First-principles data

dissociation of adsorbed CHOH into HCO* and H* on Si-terminated t-WSi₂(112) (tetragonal) by harmonic transition-state theory on rev-vdW-DF2 (remark: this method missed its lab check on barriers; the surface itself rearranges) -> log10(k_f/s⁻¹) at 200 °C 6.4, log10(k_f/s⁻¹) at 300 °C 7.7, log10(k_f/s⁻¹) at 400 °C 8.6